First-principles data

interstitial C at the asymmetric 52.2° grain boundary (3 -4 0)/(2 -11 10) (Σ75) in bcc W, site ranked 1 of 135 from the most stable by a learned potential, 0.66 solute atoms per nm² | RPBE (remark: not checked against measurements) | segregation energy E_seg, referenced to the lowest-energy site in bulk W (negative means segregation is favorable): -2.45 eV